Calculated properties

Within PBE, a neutral Zr vacancy (V$_\text{Zr}$) in β-ZrSi (Cmcm) (24-atom simulation cell) is found to have a density of electronic states g(E) within roughly 0.4 eV on either side of the Fermi level of 0.424 states/eV per atom.

A neutral B vacancy (site 3 of 4) in CoNi2B3 (Amm2) (36-atom cell) was studied in PBEsol, where its density of electronic states g(E) within roughly 0.4 eV on either side of the Fermi level equals 0.457 states/eV per atom.

Within LDA, a neutral Mo vacancy (V$_\text{Mo}$) in MAX-phase GaMo$_{2}$C (32-atom simulation cell) is found to have a density of electronic states g(E) within roughly 0.4 eV on either side of the Fermi level of 0.543 states/eV per atom.

Cd replacing Ti (Cd$_\text{Ti}$) in α-TiCl$_{3}$ (Cd doping level: 25%) was studied in r2SCAN+D3(BJ) (remark: doubtful), where its density of electronic states g(E) within roughly 0.4 eV on either side of the Fermi level equals 0.388 states/eV per atom and its degree of spin polarisation around E$_{F}$ equals 54.34 %.

Within PBE, O replacing N (O$_\text{N}$) (next to 4 Nb and 2 Ta) in NbTaN$_{2}$ (Imm2) (1 out of 16) is found to have a density of electronic states g(E) within roughly 0.4 eV on either side of the Fermi level of 0.091 states/eV per atom.

Within LDA, V$_{3}$NbO$_{8}$ (C222) is found to have a density of electronic states g(E) within roughly 0.4 eV on either side of the Fermi level of 0.626 states/eV per atom, a degree of spin polarisation around E$_{F}$ of 81.17 % and a maximum spin magnetic moment on a single atom of 1.217 μ_B.

Ge replacing Si (Ge$_\text{Si}$) in AlNaSi (P4/nmm) (1 out of 8) was studied in revTPSS, where its density of electronic states g(E) within roughly 0.4 eV on either side of the Fermi level equals 0.144 states/eV per atom.

CsCl-type ZnY was studied in SCAN (remark: doubtful), where its density of electronic states g(E) within roughly 0.4 eV on either side of the Fermi level equals 0.784 states/eV per atom.

Within optB88-vdW, a neutral B interstitial in TiMo2Si6 (C222) (36-atom cell) is found to have a density of electronic states g(E) within roughly 0.4 eV on either side of the Fermi level of 0.328 states/eV per atom.

As replacing Se (As$_\text{Se}$) (next to 3 Mo) in MoTiSe$_{4}$ (P$\bar{6}$m2) (1 out of 16) was studied in rev-vdW-DF2, where its density of electronic states g(E) within roughly 0.4 eV on either side of the Fermi level equals 0.453 states/eV per atom.

W replacing Ta (W$_\text{Ta}$) in Al$_{6}$TaTi (P4/mmm) (1 out of 4) was studied in PBEsol, where its density of electronic states g(E) within roughly 0.4 eV on either side of the Fermi level equals 0.291 states/eV per atom.

Within r²SCAN, a neutral N vacancy (V$_\text{N}$) in Hf$_{2}$CN (R$\bar{3}$m) (32-atom simulation cell) is found to have a density of electronic states g(E) within roughly 0.4 eV on either side of the Fermi level of 0.218 states/eV per atom.

A neutral Te vacancy (V$_\text{Te}$) in Ni$_{2}$SbTe$_{2}$ (P6$_{3}$/mmc) (30-atom simulation cell) was studied in rev-vdW-DF2, where its density of electronic states g(E) within roughly 0.4 eV on either side of the Fermi level equals 0.560 states/eV per atom.

Within PBE, a neutral P vacancy in B3N2P (P3m1) (24-atom cell) is found to have a density of electronic states g(E) within roughly 0.4 eV on either side of the Fermi level of 0.136 states/eV per atom.

As substituting for Ge (site 4 of 5) in Ge5Sn7 (Pmm2) (20% As) was studied in rev-vdW-DF2, where its density of electronic states g(E) within roughly 0.4 eV on either side of the Fermi level equals 0.175 states/eV per atom.

IrWO$_{4}$ (I4$_{1}$md) was studied in r²SCAN (remark: doubtful), where its density of electronic states g(E) within roughly 0.4 eV on either side of the Fermi level equals 0.447 states/eV per atom.